| formula | space group | method | rms displacement at 298 K (K, c) [Å] | rms displacement at 298 K (K, perpendicular to c) [Å] | rms displacement at 298 K (Se, c) [Å] | rms displacement at 298 K (Se, perpendicular to c) [Å] |
|---|---|---|---|---|---|---|
| potassium diselenide | No. 189 | r2SCAN+rVV10 | 0.163 | 0.150 | 0.136 | 0.157 |